Simulation summary

formula  space group  method  remark  net magnetization [μB/atom]
TiCr2O8  #12  r²SCAN+rVV10  -  0.00
Sn2ZnSr5N2  #123  DFT-r2SCAN  -  0.00
Al9Co2Cs  #191  DFT-r2SCAN  -  0.00
Bi15Te22  #8  r²SCAN+rVV10  -  0.00
Zn4Te3Se  #215  r²SCAN+rVV10  -  0.00
Mg15ScLi2Ge9  #22  DFT-r2SCAN  -  0.00
Sn5Cd5Ag12EuSiTe12Se12  #5  r²SCAN+rVV10  the magnetic order is undecided  0.14
KOH  P21/c  DFT-r2SCAN  -  0.00
Be3Zn4Si3O12S  #218  DFT-r2SCAN  -  0.00
Au2CaRbAs2  #187  DFT-r2SCAN  -  0.00
NdCoSi  I41md  r²SCAN+rVV10  4f moments left out  0.00
PaAlBr4Cl4  #82  DFT-r2SCAN  -  0.00
CdHg3Ta18Ti2  #99  DFT-r2SCAN  -  0.00
Ta3Sb5O16  #2  DFT-PBEsol  -  0.00
Hf8FeBe7Cs2Te8  #1  r²SCAN+rVV10  -  0.00
Zn3BeAlAsS4  C2  DFT-r2SCAN  -  0.00